Calculated properties

We ran r2SCAN on Y₇Cu₂P₃S₅ (space group P3m1, trigonal) and found that its mass density is 4.84 g/cm³, its signed distance to the hull of all other phases (positive above) is 93 meV per atom, its cohesive energy of the solid is 5.48 eV per atom and its D(EF) is 0.25 per eV per atom.